First-principles data

| Formula | Symmetry | System | experimental value | Method | Remark | Result |
|---|---|---|---|---|---|---|
| LaNdSe3 | Pnma | - | - | r2SCAN+rVV10 | - | largest principal value of the r2SCAN BTE lattice thermal conductivity tensor at 300 K 3.06 W m-1 K-1 |
| CoPt4 | I4/mmm | - | - | r²SCAN | - | D_calc 19.18 g/cc; energy above the lowest-energy combination of other phases 31 meV/atom; cohesive energy 5.57 eV per atom; DOS at the Fermi level 1.04 per eV per atom |
| Gd7Ti8O26 | P1 | - | - | r2SCAN+U | the magnetic order is undecided | maximum on-site magnetic moment 6.83 μ_B; saturation magnetisation μ_0M_s 0.17 T; energy gain of the FM state over the most stable alternative spin configuration -2 meV per magnetic atom |
| Li2SrBi2 | P4/nmm | - | - | r2SCAN+rVV10, from the Fermi surface | - | average plasma frequency 4.79 eV |
| LaZnSbO | P4/nmm | - | - | r2SCAN+rVV10 | - | formation enthalpy -1.96 eV per atom |
| Li2VF6 | P42/mnm | - | - | r²SCAN | the magnetic order is undecided | maximum on-site magnetic moment 0.77 μ_B; saturation magnetisation μ_0M_s 0.13 T; energy gain of the FM state over the most stable alternative spin configuration 1 meV per magnetic atom |
| ZrMo2O8 | C2/c | - | - | HSE06 | - | calculated band-gap energy 4.38 eV |
| Li2Ba2ThS5 | C2/m | - | - | r2SCAN+rVV10 | - | formation enthalpy -2.17 eV per atom |
| In8Sb7As | F-43m | - | - | r²SCAN | - | G-modulus 23 GPa; E 59 GPa |
| double perovskite LiLa2OsO6 | - | - | - | r²SCAN | - | magnetic moment 0.00 Bohr magnetons per atom |
| Bi3SbSe6 | P21/m | - | - | AMSET (on r2SCAN's bands) | - | μe in the photodiode 52.0 cm²/(V s); μp in the photodiode 9.2 cm²/(V s) |
| cubic magnesium metasilicate perovskite | - | - | MgSiO3 (enstatite, Pbca): formation enthalpy = -1546.8 kJ/mol (298 K) | r²SCAN | - | formation enthalpy -2.60 eV per atom |
| CdSnGeAsP | P1 | - | - | r²SCAN | - | D_calc 5.22 g/cc; energy above the lowest-energy combination of other phases 45 meV/atom; cohesive energy 3.00 eV per atom |
| Tm2Cr2C3 | C2/m | - | - | Meep, on r2SCAN | - | polarization extinction ratio (PER) of the wire grid at 193 nm 22.9 dB; wire-grid transmittance T at λ = 193 nm 28 % |
| AgIn2AsS2 | Cm | - | - | r2SCAN+rVV10 | - | magnetic moment 0.00 Bohr magnetons per atom |
| TlGe3SbTe5 | R3m | (0001) surface plane | - | r2SCAN+rVV10 | - | surface energy 0.35 J m-2 |
| sillenite-type Bi12AlO20 | - | - | - | r2SCAN+rVV10 | - | compression modulus 69 GPa |
| Y6TaO12 | R-3 | - | - | r²SCAN | - | D_calc 5.85 g/cc; energy above the lowest-energy combination of other phases 25 meV/atom; cohesive energy 7.17 eV per atom; DOS at the Fermi level 0.45 per eV per atom |
| beta-hafnium molybdate | C2/c | - | - | HSE06 | - | calculated direct gap Eg^dir 4.45 eV |
| Ga3AlP4 | I-42m | - | - | an optimally tuned hybrid (PBE-based, with a spin-orbit correction) | - | calculated lowest direct band gap minus fundamental band gap from the optimally tuned hybrid 0.02 eV |
| Mn7PdN2 | P4/mmm | - | - | r²SCAN | - | compression modulus 134 GPa |
| ZnMo8O10 | I41md | (112) surface plane | - | r²SCAN | - | surface energy 1.94 J m-2 |
| SrSn3S4 | Pm | - | - | HSE06 | - | calculated band-gap energy 1.14 eV |
| TiV3 | Fm-3m | - | - | r²SCAN | the magnetic order is undecided | magnetic moment 0.24 Bohr magnetons per atom |